Al/Nb(110), single adatom at a close-packed step / r2SCAN+rVV10 (remark: this method missed its lab check on metal adatoms; the slab's magnetism may be an artefact) / E_ads(step foot) relative to the gas-phase atom (negative = exothermic) -4.698 eV
rock-salt lead(II) selenide, Sn replacing Se / DD-RSH-CAM (remark: spin-orbit coupling matters here, and is left out; a charge may not be stable; a lower state may be missing; this method missed its lab check) / trap level Et − Ev (2-/4+) 0.21 eV / trap depth Ec − Et (2-/4+) 0.33 eV
hydroxylated anatase TiO2(001), with 4.7 terminal OH per nm², C atom (in C6H19N2Si, which has no bond to the surface; bonded to 3 H and N; C-N 1.46 Å) of reacted SiMe2(NMe2)2 (turned into C6H19N2Si (with H from the slab, with no bond to the surface)), coverage 0.78 per nm² / PBEsol ΔSCF on r2SCAN+rVV10 geometries (remark: not checked against measurements; the real surface's full reconstruction is left out; other products may be lower) / C 1s core-level shift with respect to C bound to 3 H and N in gaseous bis(dimethylamino)dimethylsilane 0.03 eV
clean Si0.25Ge0.75(001)-2×1, band of the twist of SiH2 bonded to C and Si (mixed with the bend of SiH bonded to two Ge and Si; rock of CH3 bonded to Si; one mode per cell) at the reacting site after the step SiH3CH3(g) → SiH2CH3* + H* (at the two atoms of one dimer (bare Si and bare Si)), 2.5 nm² cell / DFT-PBEsol (remark: the product may have lower forms) / harmonic vibrational wavenumber ν̃ 577 cm-1
amorphous In-Ga-Zn oxide (In:Ga:Zn = 4:2:3), O atom (of a hydroxyl; neighbours In at 2.17 Å (which has 5 O), In at 2.32 Å (6 O), In at 2.34 Å (6 O); H at 0.974 Å; 0.97 Å from the defect) at interstitial H (charge +1; as a hydroxyl; nearest metals Zn at 2.4 Å, In at 2.4 Å, In at 2.7 Å, In at 2.8 Å and In at 3.0 Å), 1 eV broadening, energy scale calibrated to ZnO's measured peak / r2SCAN with half a core hole (remark: not checked against measurements; a learned potential made the glass) / peak absorption cross section at the oxygen K edge (1st peak out of 4) 0.75 Mb / O K-edge absorption cross section at the 2nd of 4 peaks 1.20 Mb / O K-edge XANES peak cross-section (peak 3 of 4) 1.03 Mb / σ_peak (O K-edge, peak 4 of 4) 0.48 Mb
a single Os adatom on Au(100) / transition-state theory on r2SCAN+rVV10 (remark: this method missed its lab check on barriers; the adatom is metastable, as it's lower once it enters or rearranges the surface; the prefactor is assumed, and may be tenfold off; only a scale, as the barrier is under 3 kT) / adatom-surface atom exchange rate per path at 250 °C 1.9e+11 s⁻¹ / adatom-surface atom exchange rate per path at 400 °C 3.7e+11 s⁻¹
(Mg, Ti) co-doped layered hexagonal GaN with 8.33% Mg and 8.33% Ti on the cation sites, layers held flat, epitaxially strained to the (0001) plane of the wurtzite phase at 0% biaxial strain, single Ga40Mg4Ti4N48 SQS / r2SCAN+rVV10 / average QTAIM atomic charge of Ga 1.70 e / average QTAIM atomic charge of Mg 1.70 e / average QTAIM atomic charge of Ti 2.06 e / average QTAIM atomic charge of N -1.73 e
8-formula-unit rutile TiO2 cell containing 1 Zn in place of Ti and 1 more in interstitial positions, lowest-energy configuration in the search, zero-stress geometry, symmetry P1, a ≤ b along the parent rutile axes / DFT-PBEsol (remark: not checked against measurements; functionals give different forms of the rutile cell) / lattice parameter along the a axis 4.902 Å / lattice constant b 5.014 Å / c-axis length 2.888 Å / cell volume per formula unit 35.21 Å^3 / largest departure of a unit-cell angle from 90° 7.2 deg
zincite (zinc(II) oxide), complex of Sc replacing Zn and a vacancy on the Zn sublattice, ground-state configuration along the migration path / hybrid DFT (HSE06) (remark: a rival form or path lies close; not checked against measurements) / relaxation volume (charge state -1, electron reservoir at the VBM) 3.2 Å^3 / relaxation volume for q = -1, EF at the CBM 0.6 Å^3
β-Ga2O3 (C2/m), Ge on Ga's site next to Mg on Ga's site, charge +1, spin 1/2, on the Ga site with 4 O at a mean 1.84 Å and the Ga site with 6 O at a mean 2.00 Å, about C1 symmetry, nucleus: Ga with 4 O at 1.82 to 1.90 Å, 1.9 Å from the atom with the most spin, the higher in isotropic coupling's size of 2 such / hybrid DFT (HSE06) / CQ(⁶⁹Ga) 29.1 MHz / asymmetry parameter η 0.71 / spin density integrated over the atom's Voronoi cell -0.005 electrons / s-projected spin magnetization within the atom's PAW sphere -0.003 electrons / spin-up minus spin-down p occupation in the atom's PAW sphere -0.007 electrons / d contribution to the site's PAW-sphere spin magnetisation 0.003 electrons
reaction AlH3(N(CH3)3)* → AlH3* + N(CH3)3* on Ir(111) precovered with 2.5 Me-amd per nm², 1.61 nm² cell, Me-amd: N,N'-dimethylacetamidinate / r2SCAN+rVV10//rev-vdW-DF2 (remark: the same calculation in rev-vdW-DF2 missed its lab check on clean surfaces' barriers; it may split as it lands; the barrier may be too high, as the path starts above the reactants' lowest state) / forward barrier Ea,fwd, referenced to the adsorbed reactant 1.64 eV
a-InGaZnO (In:Ga:Zn = 2:1:2), O atom (neighbours Zn at 1.91 Å (which has 4 O), Ga at 1.94 Å (5 O), Ga at 1.97 Å (5 O), Zn at 2.25 Å (5 O)), pristine, quenched model 6 / DFT (r2SCAN) (remark: not checked against measurements; a learned potential made the glass) / initial-state O 1s core-level binding energy shift relative to the O average in the defect-free film -0.40 eV
HfF4 (-111) surface, reaction Hf(C2H5)4* → Hf vacancy + Hf(C2H5)4(g) at a top Hf atom (originally bonded to 6 F), cell area 1.78 nm² / rev-vdW-DF2//r2SCAN+rVV10 (remark: not checked against measurements) / energy cost of releasing the etch product from the surface into the gas phase 1.51 eV
pristine (0001) face of beta-Si3N4, band of the symmetric N-C stretch of CH3 bonded to N (mixed with the rock of CH3 bonded to N; Si-N stretch of N bonded to two C and Si; one mode per cell) at the reacting site after the step SiMe3(NMe2) → SiMe3* + NMe2*, simulation cell of 1.5 nm² / DFT-PBEsol (remark: not checked against measurements; the product may have lower forms; rough, from few k-points) / IR intensity per cell summed over both in-plane directions 56 km/mol
the reaction H2* → 2 H* on Si-terminated TaSi2(10-12) precovered with 9.2 Cl per nm², 1.53 nm² cell / rev-vdW-DF2 (remark: this method missed its lab check on clean surfaces' barriers; the layer has a lower arrangement that the search missed; the surface itself rearranges; counts from the reactant's rearranged layer; the top may be too high, as its layer is in a higher form than the reactant's; may include a further rebuilding of the surface; the layer is metastable; getting through the layer probably has a higher barrier; the clean surface's value is doubtful; it binds differently on the clean surface) / ΔEa,app (covered − clean), with gas-phase reference states -0.10 eV
O3 adsorbate on Rh(100) / optB88-vdW//rev-vdW-DF2 (remark: the same calculation in rev-vdW-DF2 missed its lab check on binding energies; a stray imaginary mode, so a lower structure may lie near; some starts fell apart, so it may be short-lived) / adsorption Gibbs free energy ΔG_ads(T, p) at T = 200 °C and p = 10 Pa, harmonic approximation -2.04 eV / adsorption Gibbs free energy ΔG_ads(T, p) at T = 300 °C and p = 10 Pa, harmonic approximation -1.80 eV / adsorption Gibbs free energy ΔG_ads(T, p) at T = 400 °C and p = 10 Pa, harmonic approximation -1.56 eV
HfO2 (orthorhombic, Pca21, polar) with 3.12% of the anions replaced by Se, relaxed lattice, Hf32O62Se2 simulation cell / DFT (LDA) (remark: not checked against measurements) / cell parameter a 5.222 Å / b 5.023 Å / unit-cell parameter c 5.017 Å
an extra B atom in amorphous Ni60Nb40, relaxed from the largest voids, mean over sites / DFT (r2SCAN) (remark: this method missed its lab check; a learned potential made the glass; single hops understate the barrier to diffusion) / activation energy of the lowest-barrier elementary jump 1.03 eV
surface reaction CH2C(C)C(CH3)CO(ads) + O(ads) → CHC(C)C(CH3)CO(ads) + OH(ads) on Ru(10-15) / harmonic transition-state theory on optB88-vdW//rev-vdW-DF2 (remark: the same calculation in rev-vdW-DF2 missed its lab check on barriers; the barrier may be far too high, as the path may not begin at the reactant's lowest pose) / 200 °C forward rate constant per site at unit coverages, log10(k/s⁻¹) -6.6 / 300 °C forward rate constant per site at unit coverages, log10(k/s⁻¹) -3.2 / 400 °C forward rate constant per site at unit coverages, log10(k/s⁻¹) -0.7 / common logarithm of the rate constant of the back reaction in s⁻¹ per site, at 300 °C and unit coverages -0.1
amorphous In-Ga-Zn oxide (In:Ga:Zn = 10:1:1), In atom (bonded to 5 O at 2.05 to 2.30 Å), defect-free, quenched sample 6 / r2SCAN with semicore states (remark: such values missed their lab check, which had only other elements; a learned potential made the glass) / nuclear quadrupole interaction constant C_Q(¹¹⁵In) 368 MHz
Ga dangling bond with three N back-bonds plus an added H atom near the interface between SiO2 and GaN(1-100), 0.7 Å deep in GaN, measured from interface 2 / DFT (r2SCAN) (remark: one site in one model; a lower structure may be missing; a form with H as a separate proton is probably lower; not checked against measurements) / H binding energy (positive if bound) relative to interstitial H 5.7 Å into GaN, Fermi level at the GaN VBM -1.32 eV
amorphous HfO2/monolayer MoS2 stack, O atom (bonded to 3 Hf at 2.01 to 2.15 Å; 2.4 Å from the defect's centre; 6.5 Å into the amorphous HfO2 from the other interface) at an O vacancy (charge +2; 5.1 Å into the amorphous HfO2 from the interface) in a stack / HSE06 ΔSCF on HSE06+D3(BJ) geometries (remark: atoms' shifts narrowly missed their lab check; one small model of the interface; includes a wider rearrangement of the stack) / XPS binding-energy shift of O 1s from the same atom's defect-free value 0.84 eV
HfF4 (-111) surface, reaction Hf* + 4 F* + HNMe2(g) → Hf vacancy + HfF3(NMe2)(g) + HF(g) at a top Hf atom (originally bonded to 6 F), cell area 1.78 nm² / ωB97M-V//r2SCAN+rVV10 (remark: r2SCAN+rVV10 missed its lab check on which materials etch) / total reaction energy per atom removed 4.05 eV
fluorinated α-Al2O3(1-102), with 8.2 terminal F and 8.2 bridging F per nm², recoil ejection of O from the surface, kick along the outward normal to the O atom, which has 4 O-Al bonds to the surface and lies 2.41 Å below the highest atom, 1.22 nm² cell at 0 K / DFT (r2SCAN) (remark: on a coarse k-mesh that may miss the band edges) / theoretical Eg (slab, before recoil) 6.21 eV